HSE06+TS (on r2SCAN+D3's structures) gives hexagonal boron trifluoride (space group P63/m) (scheme: MBD, parts: molecules) a lattice energy in HSE06+TS of 21.4 kJ/mol.